Calculated properties

When the recoil ejection of AlF from the surface of fluorinated α-Al2O3(0001), with 15.3 bridging F per nm² (kick along the outward normal to the group AlF as a whole with ligands that it shared with its neighbours, which has 3 Al-O, 2 Al-F and 1 F-Al bonds to the surface and whose Al lies 0.84 Å below the highest atom, 1.37 nm² cell at 0 K, one trajectory after a recoil of 7.416 eV) is calculated with r²SCAN molecular dynamics (remark: may be off, as the trajectory didn't conserve energy well), the force on AlF at 9.66 fs (positive back toward the surface) is 5.70 eV/Å, the force on AlF at 23.48 fs (positive back toward the surface) is 2.99 eV/Å, the force on AlF at 39.44 fs (positive back toward the surface) is 1.86 eV/Å, the force on AlF at 59.3 fs (positive back toward the surface) is -0.43 eV/Å, the force on AlF at 77.01 fs (positive back toward the surface) is 1.91 eV/Å and the force on AlF at 106.74 fs (positive back toward the surface) is -1.19 eV/Å.